Crystal & Symmetry & Case & Functional & Calculated bandgap energy [eV] & measured \\
\hline
trigonal Cd3Mg3S4Se2 & P3m1 & +3% biaxial strain in the (0001) plane, other dimensions held & M08-HX & 4.4 & - \\
cubic TiS2 & Fd-3m & +1% biaxial strain in the (110) plane & r2SCAN-L & 0.0 & unstrained TiS2 (C6 (CdI2 type), P-3m1): optical gap 0.7 eV (298 K, near-stoichiometric, slightly Ti-rich) \\
orthorhombic Ca2Te3Zn & Immm & - & HSE06 & 1.4 & - \\
anhydrous phase B (Mg14O24Si5) & - & +2% biaxial strain in the (001) plane & HSE06 & 6.4 & - \\